{"compound": "Ru3Al2Si", "space_group": "P2/m, no. 10", "method": "DFT (r2SCAN)", "a [Å]": 4.188, "lattice constant b [Å]": 2.951, "unit cell dimension c [Å]": 6.600, "ρ [g cm⁻³]": 8.271, "average nearest-neighbor distance [Å]": 2.526, "mean Si–neighbor distance (8 nearest neighbors) [Å]": 2.525}
{"compound": "Ba2PdAuAl4", "space_group": "Amm2, no. 38", "system": "neutral Au vacancy (VAu), 32 atoms per supercell, pure elements as reference", "method": "PET-OMat-S (machine-learned potential)", "E_form [eV]": 2.19}
{"compound": "Zr3NbPd2(101) surface", "space_group": "P4/mmm, no. 123", "system": "12.7-Å-thick slab", "method": "BEEF-vdW", "vacuum work function [eV]": 4.07}
{"compound": "SnGaF5", "space_group": "C2/c", "system": "Bi substituting for Sn, 16.7% Bi", "method": "hybrid DFT (HSE06)", "theoretical largest gap near EF [eV]": 4.303, "theoretical occupied-unoccupied gap [eV]": 0.000}
{"compound": "Cs4Tl2Rh2BrCl11", "space_group": "Pm, no. 6", "system": "near configuration", "method": "CHGNet 0.3.0 (machine-learned potential)", "pair interaction energy E_int (negative values indicate attraction) [eV]": -0.008}
{"compound": "BaMnWO6(11-20) surface", "space_group": "P312, no. 149", "system": "10.2-Å-thick slab", "method": "hybrid DFT (HSE06)", "electron affinity [eV]": 4.22}
{"compound": "Fe2CoPdNi2", "space_group": "C2/m", "system": "(100) surface, 7.5 Å film", "method": "DFT-PBEsol", "surface energy per unit area [J/m²]": 2.36}
{"compound": "MgLaPd2", "space_group": "R-3m", "method": "SevenNet-0 (machine-learned potential)", "incompressibility [GPa]": 76}